Calculated properties

[PBE] alpha-CdSO4, (100) face, d_slab = 6.6 Å: E_surf = 0.31 J m⁻²